Simulation summary

formula  space group  functional  result
In3P3Se4S8  C2, monoclinic  HSE06+D3  calculated band gap 3.06 eV
MgMn3Au2Te12  P2/m, monoclinic  r2SCAN  volume 29.2 Å³ per atom